hydroxylated (101) face of α-cristobalite SiO<sub>2</sub> with 4.9 OH nm⁻² present as single silanols, band of the O-H stretch of weakly hydrogen-bonded OH bonded to Si (the higher in wavenumber of 2 such; 2 modes per cell) at the reacting site before the step O-H* + SiMe3(OEt) → O-SiMe2(OEt)* + CH4, slab model with a cell area of 1.6 nm²; rev-vdW-DF2; mean internuclear distance r of the bonds taking part in the stretch: 0.976 angstrom